DFT results

* LuGaO3 (P63/mmc, hexagonal), (0001)-plane biaxial strain: -0.5%: TPSS (remark: doubtful) strain energy Es 0.522 meV per atom, avg. in-plane stress (+ = tension) -1.191 GPa